PBEsol on HSE06 geometries predicts that a substitutional S atom adjacent to a Cl interstitial defect in c-Si (charge 0, spin 1/2, about Cs symmetry, nucleus: Si with 1 Cl at 2.09 Å and 3 Si at 2.32 to 2.34 Å, 4.77 Å from the atom with the most spin) (remark: the isotropic part lacks core polarization) has a ²⁹Si isotropic hf coupling (Axx + Ayy + Azz)/3 of -8.93 MHz and a ²⁹Si dipolar hyperfine coupling T (A∥ = a_iso + 2T) of -5.82 MHz.